Simulation summary

## the gas-phase dissociation Pt(OH)(dmap)⁺ → Pt(OH) + dmap⁺ (rearranged), dmap: 1-dimethylamino-2-propoxo
ωB97M-V//ωB97X-D3(BJ) results
remark: not checked against measurements
dissociation energy at 0 K: 1.12 eV

## reaction Rh(MeCp)(chd)* → Rh(cyclo[CH2CHCHCHCHCH])(MeCp)* + H* on Rh(100), chd: 1,3-cyclohexadiene
harmonic transition-state theory on rev-vdW-DF2 results
remark: this method missed its lab check on barriers; a bond is so stretched that an adsorbate may be little more than its pieces; a lower path, on which other bonds change too, may exist
log10 of the reverse rate coefficient in s⁻¹ per surface site at 300 °C, for unit coverages of the reacting species: -20.8

## amorphous phase of In-Ga-Zn-O with 4:1:1 cation stoichiometry, O atom (bonded to 2 In and 1 Ga; 2.97 Å from the defect) at interstitial H (charge +1; as a hydroxyl; nearest metals In at 2.7 Å, Zn at 2.7 Å, Zn at 2.8 Å, In at 2.8 Å and In at 2.9 Å)
HSE06 on r2SCAN geometries results
remark: such values missed their lab check; a learned potential made the glass
¹⁷O C_Q: 5.14 MHz

## amorphous phase of In-Ga-Zn-O with 10:1:1 cation stoichiometry, O atom (of a hydroxyl; neighbours In at 2.14 Å (which has 6 O), In at 2.20 Å (5 O), In at 2.39 Å (6 O); H at 0.974 Å; 0.97 Å from the defect) at an O vacancy holding two H (charge +2; as one H on metal and a hydroxyl; the missing O was bonded to 2 In and 1 Ga; nearest metals Ga at 1.8 Å, In at 2.0 Å, In at 2.3 Å, In at 3.2 Å and In at 3.5 Å)
HSE06 ΔSCF on r2SCAN geometries results
remark: a learned potential made the glass; without the cell's charged background, about 0.2 eV higher per unit of positive charge
O 1s BE shift vs. mean O BE of the defect-free film: 1.81 eV

## TiN(100) with each replaced N exchanged for 2 O, 2.8 per nm², starting from the bare surface, recoil ejection of TiO3 from the surface, whole-group outward normal kick of TiO3 (shared ligands counted), surface bonds 3 Ti-N + 8 O-Ti, Ti depth 1.64 Å below the highest atom, 0.71 nm² cell at 0 K
r2SCAN molecular dynamics results
remark: not checked against measurements; the threshold for a recoil of one of its atoms alone could be quite different
threshold recoil energy Eth: 19.0 eV
ratio of threshold recoil energy to frozen-atom removal energy: 1.18

## transition state of the gas-phase abstraction Ru(CH3)Cp(CO)2 + O → Ru(CH2)Cp(CO)2 + OH, 2-step triplet route, step 1
ωB97X-D3(BJ) results
r_C–H (bond cleaved in the reaction): 1.21 Å
C-H MBO (bond broken on reaction): 0.69
O-H internuclear distance for the bond formed in going from reactants to products: 1.35 Å
O-H MBO (bond formed on reaction): 0.35

## Ni in Fm-3m, in shear on (001) along [110], other stresses relaxed
PBEsol results
remark: past the first instability in PBEsol
τ_true(γ = 17.5%): 18.2 GPa
τ_true(γ = 21%): 19.1 GPa
τ_true(γ = 24.5%): 18.9 GPa
τ_true(γ = 28%): 17.8 GPa

## wurtzite GaN in P63mc, interstitial B, charge +1, no free-carrier scattering, 1e20 defects/cm³, averaged over directions
r2SCAN + T-matrix and Boltzmann transport results
remark: this method missed its lab check on dopants that give free carriers; the defect's scattering is probably a little low
lattice thermal conductivity reduction at 300 K: 49 %
thermal resistivity increment ΔW (300 K): 4.0 m K/kW